{"formula": "tetragonal NbIrAgAl", "sg": "P42/mmc", "xc": "PET-OMat-S (machine-learned potential)", "formation energy from the elements [eV per atom]": -0.19}
{"formula": "cubic MgLaCu2", "sg": "Fm-3m", "xc": "WC", "D(E) averaged from about 0.2 eV below to about 0.2 eV above E_F [states/eV per atom]": 0.801, "average Fermi velocity [10⁵ m/s]": 4.030}
{"formula": "orthorhombic Gd3In3Si", "sg": "Imm2", "xc": "r2SCAN", "magnetization M [Bohr magnetons per atom]": 3.27}
{"formula": "trigonal Mo2SSe2Te", "sg": "P3m1", "case": "+2% biaxial strain in the (0001) plane", "xc": "HSE03", "calculated E_g (direct) [eV]": 0.644}
{"formula": "trigonal Mg2Hg6S5Se3", "sg": "P3m1", "case": "+1.2% biaxial strain in the (11-20) plane", "xc": "HSE06", "calculated energy band gap [eV]": 0.33}
{"formula": "orthorhombic C2N2", "sg": "Pbca", "xc": "rev-vdW-DF2", "cell volume per atom [Å³/atom]": 16.3}
{"formula": "monoclinic AlW5", "sg": "C2/m", "xc": "PET-OMAD-S (machine-learned potential)", "formation energy from the elements [eV per atom]": 0.04}
{"formula": "triclinic Pd2Cu13", "sg": "P-1", "case": "+3% biaxial strain in the (001) plane, other dimensions held", "xc": "HSE06", "D(E) averaged from about 0.4 eV below to about 0.4 eV above E_F [states/eV per atom]": 0.253}
{"formula": "Rb3SiTe3", "sg": "C2/m", "xc": "SevenNet-0 (machine-learned potential)", "lowest optical phonon frequency at Γ (imaginary shown as negative) [1/cm]": 29.23}
{"formula": "orthorhombic ordered Cd0.5Hg0.5S", "sg": "Pna21", "case": "+1.5% biaxial strain in the (001) plane", "xc": "r2SCAN", "cell volume per atom [Å³/atom]": 26.1}
{"formula": "orthorhombic Ti2Ni3", "sg": "Cmcm", "xc": "MACE-MPA-0 (machine-learned potential)", "cell volume per atom [Å³/atom]": 12.9}
{"formula": "orthorhombic Zr2BP", "sg": "Cmcm", "xc": "MS1", "formation energy from the elements [eV per atom]": -0.92}
{"formula": "orthorhombic LiIrSn2", "sg": "Cmcm", "xc": "PET-OMat-S (machine-learned potential)", "remark": "doubtful: it relaxed to a cell whose proportions differ from the given one's by over 8%; without LO-TO splitting", "top zone-centre optical mode [1/cm]": 225}
{"formula": "tetragonal MgSn5O6", "sg": "P4mm", "case": "at 3 GPa", "xc": "rev-vdW-DF2", "ΔV/V_0 [%]": -9.052}
{"formula": "monoclinic HfTa3Si2Ge2", "sg": "Pm", "xc": "PBEsol", "formation energy from the elements [eV per atom]": -0.42}
{"formula": "Ba2FePtO6", "sg": "Fm-3m", "case": "+1.6% biaxial strain in the (110) plane, other dimensions held", "xc": "HSE06", "largest atomic spin magnetic moment [Bohr magnetons]": 4.131}
{"formula": "rhombohedral In2Ga3As2Sb3", "sg": "R3m", "xc": "PET-OMAD-S+D3(BJ) (machine-learned potential)", "formation energy from the elements [eV per atom]": -0.07}
{"formula": "monoclinic ordered AlI0.5Br0.5", "sg": "C2/m", "xc": "rev-vdW-DF2", "average distance from the Al site to its first coordination shell [Å]": 2.566}
{"formula": "orthorhombic TlPbI2Br", "sg": "Pmmm", "case": "at 2 GPa", "xc": "LDA", "hole eff. mass (directional harmonic avg.) [m0]": 0.276}
{"formula": "Sn2Mg2SeTe3", "sg": "R-3m", "xc": "PET-OMAD-S (machine-learned potential)", "compression modulus [GPa]": 47}
{"formula": "rhombohedral TlGaF6", "sg": "R-3", "case": "+1.5% biaxial strain in the (0001) plane", "xc": "PBEsol", "cell volume per atom [Å³/atom]": 13.9}
{"formula": "monoclinic In3GaTeS3", "sg": "Pm", "case": "-1% biaxial strain in the (001) plane", "xc": "r2SCAN", "strain energy per atom [meV/atom]": 0.941, "avg. in-plane stress (+ = tension) [GPa]": -0.507}
{"formula": "trigonal Pt4Au2Se3S3", "sg": "P3m1", "xc": "PBEsol", "D(E) averaged from about 0.4 eV below to about 0.4 eV above E_F [states/eV per atom]": 0.318}
{"formula": "trigonal In2GaSe2S", "sg": "P3m1", "case": "at 1.5 GPa", "xc": "GLLB-SC", "calculated energy band gap [eV]": 1.27}